First-principles data

With r²SCAN, we obtain for PdFe$_3$ in Pm$\bar{3}$n a largest local moment of 3.03 Bohr magnetons, a magnetic polarization J of 2.04 T, an absolute value of the spin polarization at E$_F$ of 60 % and an energy advantage of parallel spin alignment over the best alternative arrangement of 250 meV per magnetic atom.
Calculations on SnTiO$_2$ in P2/m with r2SCAN+U+rVV10 (remark: the magnetic order is undecided) yield a largest local moment of 0.23 Bohr magnetons, a magnetic polarization J of 0.01 T, an absolute value of the spin polarization at E$_F$ of 15 % and an energy advantage of parallel spin alignment over the best alternative arrangement of 0.0 meV per magnetic atom.
With r²SCAN, we obtain for Ru$_2$PdO$_4$ in Ima2 (remark: the magnetic order is undecided) a largest local moment of 0.75 Bohr magnetons, a magnetic polarization J of 0.00 T and an absolute value of the spin polarization at E$_F$ of 0.00 %.
With r²SCAN, we obtain for Cr$_2$BaO$_4$ in Fd$\bar{3}$m a largest local moment of 2.52 Bohr magnetons, a magnetic polarization J of 0.75 T and an energy advantage of parallel spin alignment over the best alternative arrangement of 7 meV per magnetic atom.
With r²SCAN, we obtain for Ti2O3 in Ia-3 a largest local moment of 0.69 Bohr magnetons, a magnetic polarization J of 0.43 T, an absolute value of the spin polarization at E$_F$ of 95 % and an energy advantage of parallel spin alignment over the best alternative arrangement of 33 meV per magnetic atom.
Calculations on VMnF$_5$ in C2/c with r2SCAN+U yield a largest local moment of 4.16 Bohr magnetons, a magnetic polarization J of 0.00 T and an energy advantage of parallel spin alignment over the best alternative arrangement of -5.9 meV per magnetic atom.
Calculations on CoLaGe in P4/nmm with r²SCAN yield a largest local moment of 1.48 Bohr magnetons, a magnetic polarization J of 0.00 T, an absolute value of the spin polarization at E$_F$ of 0.00 % and an energy advantage of parallel spin alignment over the best alternative arrangement of -33.6 meV per magnetic atom.
With r²SCAN, we obtain for SnCuTi$_2$ in Cmmm (remark: the magnetic order is undecided) a largest local moment of 0.51 Bohr magnetons, a magnetic polarization J of 0.00 T, an absolute value of the spin polarization at E$_F$ of 0.00 % and an energy advantage of parallel spin alignment over the best alternative arrangement of -1 meV per magnetic atom.
With HSE, we obtain for TiFe$_2$K$_2$O$_6$ in C222$_1$ a largest local moment of 3.69 Bohr magnetons, a magnetic polarization J of 0.00 T and an energy advantage of parallel spin alignment over the best alternative arrangement of -285 meV per magnetic atom.
In the lab, Cr2S3 (R-3) shows an ordered moment of 1.72 μB (β, for Cr, 4.2 K, Cr I site). Calculations on rhombohedral chromium(III) sulfide with r²SCAN (remark: the magnetic order is undecided) yield a largest local moment of 2.65 Bohr magnetons, a magnetic polarization J of 0.00 T and an energy advantage of parallel spin alignment over the best alternative arrangement of -19 meV per magnetic atom.
Calculations on MnVSb in P4/nmm with r2SCAN+rVV10 yield a largest local moment of 3.89 Bohr magnetons, a magnetic polarization J of 0.00 T, an absolute value of the spin polarization at E$_F$ of 0.00 % and an energy advantage of parallel spin alignment over the best alternative arrangement of -140 meV per magnetic atom.
With r2SCAN+U, we obtain for Cr2TiO6 in P21 a largest local moment of 1.90 Bohr magnetons, a magnetic polarization J of 0.53 T, an absolute value of the spin polarization at E$_F$ of 100 % and an energy advantage of parallel spin alignment over the best alternative arrangement of 14 meV per magnetic atom.
Calculations on VBiO$_3$ in Cc with r2SCAN+U yield a largest local moment of 1.49 Bohr magnetons, a magnetic polarization J of 0.00 T and an energy advantage of parallel spin alignment over the best alternative arrangement of -1 meV per magnetic atom.
Calculations on PtRh$_2$Co$_3$ in Cmcm with r²SCAN yield a largest local moment of 2.18 Bohr magnetons, a magnetic polarization J of 1.20 T, an absolute value of the spin polarization at E$_F$ of 61 % and an energy advantage of parallel spin alignment over the best alternative arrangement of 126.5 meV per magnetic atom.
Calculations on AlGa$_3$Sc$_2$FeCu$_5$O$_{13}$ in P3m1 with r2SCAN+U yield a largest local moment of 4.01 Bohr magnetons, a magnetic polarization J of 0.00 T and an energy advantage of parallel spin alignment over the best alternative arrangement of -9 meV per magnetic atom.
Calculations on Mn$_4$CsNCl$_6$ in Pm with r2SCAN+U+rVV10 yield a largest local moment of 3.90 Bohr magnetons, a magnetic polarization J of 0.00 T and an energy advantage of parallel spin alignment over the best alternative arrangement of -129 meV per magnetic atom.